Simulation summary

Within TM, Ba2PI (space group R-3m) is found to have a calculated max. energy gap near E_F of 1.260 eV and a calculated HOMO-LUMO gap of 1.260 eV.
Within r²SCAN, a neutral tungsten vacancy defect (site 2 of 3) in ordered W0.75Mo0.25 (space group C2/m) (calculated in a cell of 32 atoms) is found to have a density of electronic states g(E) within roughly 0.4 eV on either side of the Fermi level of 0.482 states/eV per atom.
A neutral Mn-on-Pd antisite (site 2 of 5) in HfMnPd14 (space group P4/mmm) (32-atom cell, from the pure elements) was studied in SOGGA (remark: doubtful: it includes the strain energy of another functional's geometry), where its ΔE_f equals 1.3 eV.
Within r²SCAN, a cadmium-on-copper substitution in wurtzite-derived β-copper(I) gallium oxide (1-in-8 replacement) is found to have a lattice parameter a of 5.479 Å, a cell parameter along the b axis of 6.635 Å, a unit cell dimension c of 5.300 Å, a mean distance between the dopant and its 2 nearest neighbours of 2.210 Å and a relative change in mean atomic volume of 2.205 %.
Within rev-vdW-DF2, a (110)-oriented surface of intermetallic TiAuZn2 (space group F-43m) (6.6 Å thick) is found to have a WF of 4.7 eV.
Within HSE06, a lead-on-aluminum substitution in intermetallic PdAl2 (space group Fm-3m) (with 3.12% lead) (remark: doubtful) is found to have a density of electronic states g(E) within roughly 0.4 eV on either side of the Fermi level of 0.273 states/eV per atom.
Within r2SCAN+D3(BJ)-ATM+SOC, a (110)-oriented surface of intermetallic ScAuZnAl (space group F-43m) (4.5 Å thick) is found to have a surface energy γ of 1.4 J/m2.
the manganese nickel selenide MnNiSe4 (space group C2/m) was studied in rev-vdW-DF2, where its average nearest-neighbor distance around Se (CN = 3) equals 2.429 Å.
intermetallic PtNiAl3 (space group P3m1) was studied in r²SCAN, where its lattice parameter a equals 4.118 Å and its unit cell dimension c equals 5.029 Å.
Within PBEsol, a (110)-oriented surface of intermetallic Pd2ZnIn (space group Fm-3m) (6.7 Å thick) is found to have a calculated E_g of 0.0 eV.
intermetallic HfZr2Ga2 (space group P4/mbm) was studied in PBEsol, where its volume equals 19 Å3/atom.
Within r²SCAN, TaNbPt4 (space group Cmmm) is found to have a density ρ of 18.02 g/cm3, an average distance from each atom to its closest neighbor of 2.743 Å, an average nearest-neighbor distance around Ta (CN = 10) of 2.779 Å and an average nearest-neighbor distance around Nb (CN = 10) of 2.780 Å.